Computed values

We ran DFT (PBEsol) on ordered Nb0.2Ta0.8 in I4/mmm and found that its ρ(300 K) is 15 μΩ-cm. When ordered Ba0.5Ca0.5CdAg in P-3m1 (constrained to the BaCaAu2Ag2 lattice) is calculated with DFT (PBEsol), the ρ(300 K) is 24 μΩ-cm. When MgScIrNi in F-43m is calculated with DFT (PBEsol), the ρ(300 K) is 8 μΩ-cm. When CaScCu2Si2 in P-3m1 (constrained to the CaScCu2Ga2 lattice) is calculated with DFT (r2SCAN), the ρ(300 K) is 25 μΩ-cm. Measurements on unstrained Pt (Fm-3m) find a resistivity of 9.81 μΩ cm (273 K, bulk metal). When platinum (under biaxial strain of +0.5% in the (110) plane) is calculated with DFT (PBEsol), the ρ(300 K) is 8 μΩ-cm. When Ba2AuCu in Fm-3m is calculated with DFT (PBEsol), the ρ(300 K) is 28 μΩ-cm. When W2MoB2 in P4/mbm is calculated with DFT (r2SCAN), the ρ(300 K) is 20 μΩ-cm. We ran DFT (r2SCAN) on PtPdNi2Si2 in P3m1 and found that its ρ(300 K) is 12 μΩ-cm. We ran DFT (PBEsol) on Ti2VAlC2 in P3m1 (remark: doubtful) and found that its ρ(300 K) is 38 μΩ-cm. When LaNiCuZn in R3m is calculated with DFT (PBEsol), the ρ(300 K) is 31 μΩ-cm. We ran DFT (PBEsol) on Zr2TiAu in P4/mmm and found that its ρ(300 K) is 60 μΩ-cm. We ran DFT (PBEsol) on Hf2V2CN2 in Imm2 and found that its ρ(300 K) is 70 μΩ-cm.